With r2SCAN, at 300 K with vibrations, we obtain for half-Heusler ZrCoSb in F-43m a r2SCAN volume at 300 K including vibrational effects of 18.75 Å3/atom. With r2SCAN+rVV10, we obtain for the In₆HgTe₄(010) surface in P1̄, No. 2 an E_surf of 0.39 J/m².